Simulation summary

| Crystal | Space group | System | Functional | Result |
|---|---|---|---|---|
| tetragonal intermetallic IrIn₂ | P4/mmm | - | AM05 | c13 83.70 GPa; c33 222.8 GPa; c44 34.97 GPa; Poisson's ratio (Hill) 0.314; vL (polycrystal) 3.870 km s⁻¹; speed of sound (shear waves, polycrystal) 2.015 km s⁻¹ |
| orthorhombic PbSi₄C | Imm2 | -1.2% uniaxial strain parallel to [010] | HISS | computed band gap Eg 0.00 eV |